DFT results

| crystal | symmetry | case | theory | remark | result |
|---|---|---|---|---|---|
| copper indium aluminum selenide (Cu$_{2}$InAlSe$_{4}$) | I$\bar{4}$2m | In-on-Cu antisite defect, at the defect's most favorable μ limit | r2SCAN with HSE06 band edges | further charges may be stable | formation energy (charge +2, Fermi level at VBM) -0.39 eV |
| inverse spinel magnesium gallium oxide | P4$_{1}$22 | Al at the Mg position, at the defect's most favorable μ limit | r2SCAN with HSE06 band edges | further charges may be stable | formation energy (charge +1, Fermi level at VBM) -3.71 eV; formation energy (charge 0, Fermi level at VBM) 1.00 eV |
| C$_{4}$H$_{6}$N$_{7}$NaO$_{2}$ | P2$_{1}$/c | H-site vacancy, position 4e, fractional coordinates 0.49, 0.59, 0.25, with the crystal's decomposition phases as atomic reservoirs | r2SCAN+rVV10 with HSE06 band edges | - | formation energy (charge +1, Fermi level at VBM) -1.33 eV; formation energy (charge 0, Fermi level at VBM) 1.43 eV; formation energy (charge -1, Fermi level at VBM) 5.64 eV |
| silver cadmium indium sulfide (AgCd$_{2}$InS$_{4}$) | I$\bar{4}$2m | Sr at the Ag position, at the defect's most favorable μ limit | r2SCAN+rVV10 with HSE06 band edges | - | formation energy (charge +1, Fermi level at VBM) 0.17 eV; formation energy (charge 0, Fermi level at VBM) 1.90 eV |
| barium gold phosphide (BaAu$_{2}$P$_{4}$) | Fddd | P-site vacancy, at the defect's most favorable μ limit | r2SCAN with HSE06 band edges | - | formation energy (charge +1, Fermi level at VBM) 1.21 eV; formation energy (charge 0, Fermi level at VBM) 1.51 eV; formation energy (charge -1, Fermi level at VBM) 1.85 eV |
| CdGaON | Pca2$_{1}$ | In at the Cd position, in equilibrium with the competing phases the host would decompose into | r2SCAN with HSE06 band edges | - | formation energy (charge +1, Fermi level at VBM) -1.60 eV; formation energy (charge 0, Fermi level at VBM) 0.04 eV |
| ordered In$_{0.125}$Ga$_{0.875}$As | F$\bar{4}$3m | Si at the Ga position, 24g (0.0, 0.25, 0.25), in the defect's most favourable growth limit | r2SCAN with HSE06 band edges | further charges may be stable | formation energy (charge +1, Fermi level at VBM) -0.28 eV; formation energy (charge 0, Fermi level at VBM) 0.77 eV |
| Ba2SrWO6 | R-3 | Eu on Sr's site, in the growth that favours it most | r2SCAN with HSE06 band edges | Its formation energy is below zero at every Fermi level, so either the crystal takes up this defect in bulk, or a competing phase that would limit it isn't listed | formation energy (charge +3, Fermi level at VBM) -5.74 eV; formation energy (charge +2, Fermi level at VBM) -4.70 eV; formation energy (charge +1, Fermi level at VBM) -3.38 eV; formation energy (charge 0, Fermi level at VBM) -0.17 eV |
| Y$_{4}$Si$_{2}$O$_{7}$S$_{3}$ | I4$_{1}$/amd | Zr at the Y position, 16g (0.17, 0.42, 0.88), in the defect's most favourable growth limit | r2SCAN with HSE06 band edges | further charges may be stable | formation energy (charge +1, Fermi level at VBM) -0.99 eV; formation energy (charge -1, Fermi level at VBM) 5.00 eV |
| MgHgZn2S4 | I-42m | Mg vacancy, in the growth that favours it most | r2SCAN with HSE06 band edges | - | formation energy (charge +4, Fermi level at VBM) 0.19 eV; formation energy (charge +2, Fermi level at VBM) 0.35 eV; formation energy (charge 0, Fermi level at VBM) 1.88 eV; formation energy (charge -2, Fermi level at VBM) 4.29 eV |
| brannerite-type magnesium metavanadate | C2/m | vanadium-site vacancy, at the defect's most favorable μ limit | r2SCAN with HSE06 band edges | - | formation energy (charge +3, Fermi level at VBM) 2.77 eV; formation energy (charge +2, Fermi level at VBM) 3.19 eV; formation energy (charge +1, Fermi level at VBM) 4.42 eV; formation energy (charge 0, Fermi level at VBM) 5.91 eV; formation energy (charge -1, Fermi level at VBM) 7.66 eV; formation energy (charge -2, Fermi level at VBM) 10.66 eV |
| BaGeTeO$_{6}$ | P312 | Te-site vacancy, at the defect's most favorable μ limit | r2SCAN with HSE06 band edges | - | formation energy (charge +3, Fermi level at VBM) 3.50 eV; formation energy (charge +2, Fermi level at VBM) 4.41 eV; formation energy (charge +1, Fermi level at VBM) 6.55 eV; formation energy (charge 0, Fermi level at VBM) 8.91 eV; formation energy (charge -1, Fermi level at VBM) 11.53 eV; formation energy (charge -2, Fermi level at VBM) 14.97 eV |